At the DFT-r2SCAN level, CaCuZn2Se4 (I-42m) shows a crystallographic density D_x of 4.581 g/cm³, a mean NN distance of 2.479 Å, an a of 5.766 Å, a unit-cell edge length c of 12.00 Å and a mean distance d_avg of the 4 nearest atoms from the Ca site of 2.815 Å. At the DFT-r2SCAN level, monoclinic Sn₄In₃ (C2/m) shows a V/N of 29.2 Å^3/atom. According to DFT-PBEsol, β-Zn₂P₂O₇ has a harmonic average of the effective mass of holes over crystal directions of 1.350 m0 and a median of the optical transition energies of 11.01 eV. According to HISS, triclinic C₁₀H₁₈Br₂N₄S₂Sn (P-1) (remark: doubtful: the cell's symmetry or starting geometry may have kept it from a lower structure) has a calculated energy band gap of 4.93 eV. According to DD-RSH-CAM, hexagonal ScCsS₂ (P6₃/mmc) (at a pressure of 1 GPa) has a calculated direct gap E_g,dir of 4.188 eV. At the DFT-r2SCAN level, cubic AlCoMnTa (F-43m) shows a V/N of 12.8 Å^3/atom. At the OFR2 level, trigonal Mo₂NbHfN₄ (P-3m1) (P-3m1-ordered, unlike-pair fraction 33%) (remark: doubtful: it includes the strain energy of another functional's geometry) shows an energy difference ΔE with respect to the P3m1 ordered configuration of -0.329 meV atom⁻¹. At the r2SCAN+D3(BJ) level, orthorhombic C₆H₉FO₄ (P2₁2₁2₁) (remark: without LO-TO splitting) shows a top zone-centre optical mode of 3462 cm⁻¹. According to WC, tetragonal Ti₃Bi₄O₁₂ (at a pressure of 2.5 GPa) has a calculated direct gap E_g,dir of 2.344 eV. At the DFT (LDA) level, triclinic NbI₅ (P-1) (at a pressure of 8 GPa) shows a calculated energy band gap of 0.16 eV. As measured, NbI5 (phase not stated) at ambient pressure has a band gap of 1.0 eV. According to DFT-PBEsol, hexagonal Ni₃Mo (P6₃/mmc) has an aggregate shear-wave velocity V_S of 3.228 km/s and an elastic Debye temperature θ_D of 477.4 K. According to DFT-PBEsol, GdCdAsO (P4/nmm) has a largest on-site spin moment of 6.763 μB. At the DFT-HSE06 level, In2CuGeO5 (P3m1) (remark: doubtful: it includes the strain energy of another functional's geometry) shows an enthalpy of formation of -0.94 eV per atom. At the DFT-r2SCAN level, cubic AlFe₂Hf (Fm-3m) (uniaxial strain ∥ [110]: -1%) shows a net spin moment of 0.89 μ_B/atom. According to MACE-MPA-0+D3(BJ) (machine-learned potential), C4H6Cl10Ge4 (P-1) (+1% uniaxial strain along [010]) has a V/N of 20.8 Å^3/atom. According to DFT-r2SCAN, PtAg3Cu4 (Pmm2) (-0.75% biaxial strain in the (010) plane) has a V/N of 14.1 Å^3/atom.